Computed values

formula & space group & system & functional & calculated band gap [eV] \\
\hline
In$_{2}$SnSe$_{4}$ & No. 12 & - & HSE06 & 0.28 \\
CaY$_{2}$Pt$_{3}$ & No. 123 & lattice parameters set to CaSc$_{2}$Pt$_{3}$ values & HSE06 & 0.00 \\
Na2TeO4 & I-42m & - & HSE06 & 4.69 \\
Cs$_{2}$SeF$_{2}$Cl$_{4}$ & No. 139 & +0.75% uniaxial deformation along [110] & HSE06 & 3.57 \\
In2Al2NP3 & Pmm2 & -3% uniaxial strain along [010] & HSE06 & 0.81 \\
TiNb3C2 & P3m1 & - & PBEsol+SOC & 0.00 \\
BaMg2Si2 & I4/mmm & - & r2SCAN & 0.00 \\
BaMgO$_{2}$ & No. 129 & at 4 GPa & PBEsol & 2.70 \\